Computed values

crystal & symmetry & theory & shear modulus [GPa] & Young's modulus [GPa] \\
\hline
Fe$_2$Be & I4/mcm & r2SCAN meta-GGA & 115 & 277 \\
Zr$_2$MoO$_6$ & P$\bar{1}$ & r2SCAN+U & 107 & 279 \\